DFT results

Compound & Case & Method & Remark & Transition level above valence band of amorphous In3GaZn2O8 (+6/+4) [eV] & Transition level above valence band of amorphous In3GaZn2O8 (+6/+2) [eV] \\
\hline
substitutional C on an O site near the amorphous HfO2/amorphous In3GaZn2O8 interface & 0.5 Å deep in a-In3GaZn2O8, measured from interface 1 & hybrid DFT (HSE06) & one site in one model; one charge is only metastable; the glass itself may hold the carrier; the defect moves or rebonds away from this site; includes a wider rearrangement of the stack; this method missed its lab check & 2.89 & 2.52 \\